crystal	system	theory	remark	net p-electron spin within the atom's projector augmented-wave sphere [electrons]
low quartz (SiO2)	fluorine–fluorine defect pair (F_O–F_O), charge +1, spin 1/2, about C1 symmetry, nucleus: O with 2 Si at 1.59 to 1.63 Å, 1.59 Å from the atom with the most spin, the lower in isotropic coupling's size of 2 such	HSE	this charge is never the stable one	0.035
monoclinic HfO2	nitrogen–fluorine defect pair (N_O–F_O), charge +1, spin 1/2, on the O site with 3 Hf at a mean 2.08 Å and the O site with 3 Hf at a mean 2.08 Å, about C1 symmetry, nucleus: N with 3 Hf at 2.10 to 2.18 Å, part of the defect and with the most spin	HSE	this charge is never the stable one	0.510